transition-state theory on PBEsol with r2SCAN+rVV10's prefactor predicts that a single Mo adatom on Cu(110) under 3% of biaxial compression (remark: not checked against measurements; the adatom is metastable, as it's lower once it enters or rearranges the surface; the adatom is partly embedded, or the surface buckles under it) has a hopping rate per path in the second easiest direction at 25 °C of 1.5e-18 s⁻¹, a hopping rate per path in the second easiest direction at 100 °C of 2.2e-12 s⁻¹, a hopping rate per path in the second easiest direction at 250 °C of 2.4e-05 s⁻¹ and a hopping rate per path in the second easiest direction at 400 °C of 0.19 s⁻¹.

transition-state theory on r2SCAN+rVV10 gives a single O adatom on bare GaN(10-10) (remark: this method missed its lab check on barriers; the search for paths was incomplete) a hopping rate per path in the second easiest direction at 25 °C of 1.1e-08 s⁻¹, a hopping rate per path in the second easiest direction at 100 °C of 0.00020 s⁻¹, a hopping rate per path in the second easiest direction at 250 °C of 15 s⁻¹ and a hopping rate per path in the second easiest direction at 400 °C of 7400 s⁻¹.

transition-state theory on rev-vdW-DF2 with r2SCAN+rVV10's prefactor predicts that an isolated Ag atom on 2×1-reconstructed Si(100) with each dimer atom capped by one H (remark: the same calculation in r2SCAN+rVV10 missed its lab check on barriers; it lies within the top layers, so is no ordinary adatom) has a hopping rate per path in the second easiest direction at 25 °C of 18 s⁻¹, a hopping rate per path in the second easiest direction at 100 °C of 2800 s⁻¹, a hopping rate per path in the second easiest direction at 250 °C of 880000 s⁻¹ and a hopping rate per path in the second easiest direction at 400 °C of 2.2e+07 s⁻¹.

transition-state theory on r2SCAN+rVV10 gives an Au adatom on bare AlN(10$\bar{1}$0) (remark: this method missed its lab check on barriers) a hopping rate per path in the second easiest direction at 25 °C of 0.82 s⁻¹, a hopping rate per path in the second easiest direction at 100 °C of 280 s⁻¹, a hopping rate per path in the second easiest direction at 250 °C of 220000 s⁻¹ and a hopping rate per path in the second easiest direction at 400 °C of 9e+06 s⁻¹.